bare monoclinic ZrO2(-111), F atom (bonded to W; F-W 1.83 Å; one of 2 alike) of intact adsorbed WF6, coverage 0.75 per nm² by HSE06 ΔSCF on r2SCAN+rVV10 geometries (remark: not checked against measurements; at best metastable, as a reacted form is lower; less sure, as electrons probably drifted into a level that the hole pulls down) → core-level F 1s binding-energy shift (relative to F bonded to W in gaseous WF6) -2.27 eV
sinoite (disilicon dinitride oxide), vanadium incorporated on the Si sublattice, charge state +1 by r²SCAN (remark: such values missed their lab check) → initial-state O 1s binding-energy shift from the perfect crystal (one atom 1.7 Å from the defect's centre) 1.36 eV, initial-state N 1s binding-energy shift from the perfect crystal (one atom 1.8 Å from the defect's centre, the lower in value of 2 sorts there) 1.42 eV, initial-state N 1s binding-energy shift from the perfect crystal (mean over 2 atoms 1.8 Å from the defect's centre, the higher in value of 2 sorts there) 1.60 eV, initial-state N 1s binding-energy shift from the perfect crystal (mean over 2 atoms 3.2 Å from the defect's centre) 0.78 eV, initial-state O 1s binding-energy shift from the perfect crystal (one atom 3.3 Å from the defect's centre) 0.75 eV, initial-state N 1s binding-energy shift from the perfect crystal (one atom 3.5 Å from the defect's centre) 0.76 eV
gaseous Zn(NiPr2), name: (diisopropylamido)zinc by binary-encounter-Bethe (BEB) theory on G0W0 levels//ωB97X-D3(BJ) (remark: not checked against measurements) → electron energy at the peak of the ionization cross section 76 eV
HZO (Pc), C incorporated on the O sublattice adjacent to Mg incorporated on the Hf sublattice, polar orthorhombic phase, Hf and Zr in alternate (001) planes, charge -1, spin 1/2, on the O site with 2 Hf and 1 Zr at a mean 2.11 Å, about C1 symmetry, nucleus: Zr with 7 O at 2.02 to 2.28 Å and 1 C at 2.54 Å, 2.54 Å from the atom with the most spin by PBEsol on HSE06 geometries → quadrupole coupling eQVzz/h of ⁹¹Zr 22.1 MHz, net spin on the atom (in its Voronoi cell) 0.017 electrons
In dangling bond (backed by two P and one O) with Ge in place of the In near the interface of Al2O3 on In-terminated InP(001), 0.4 Å beneath interface 1 in InP, upper cation-terminated (001) InP–Al<sub>2</sub>O<sub>3</sub> interface by HSE (remark: one site in one model) → net spin moment (charge state 0) 0.00 μB, length of the Ge atom's shortest bond, to O (charge state 0) 1.922 Å, intrinsic atomic orbital (IAO) charge of the Ge atom (charge state 0) 0.51 e
P_Si–H complex near the Si(001)/HfO<sub>2</sub> interface, 0.4 Å deep in Si, interface 1, top HfO<sub>2</sub>/Si(001) interface by HSE (remark: one site in one model; includes a wider rearrangement of the stack; not checked against measurements) → passivation reaction energy (negative if exothermic) exchanging atoms with H2 molecules (Fermi level at mid-gap of Si) 0.48 eV
a single W adatom on TiN(111), with a full layer of NH in the places of the next N by rev-vdW-DF2 (remark: the same calculation in r2SCAN+rVV10 missed its lab check on barriers; the adatom is metastable, as it's lower once it enters or rearranges the surface; it may sink or react before it hops; it has partly or wholly broken a bond of the surface; an idealized termination) → hopping diffusion barrier in the easiest direction 1.705 eV
CuCl in its bulk form (F-43m), etch reaction CuCl(s) + TMEDA(g) → CuCl(TMEDA)(g) (TMEDA = tetramethylethylenediamine) by ωB97M-V//r2SCAN+rVV10 (remark: only r2SCAN+rVV10 has a lab check's verdict) → overall reaction energy per atom removed 0.27 eV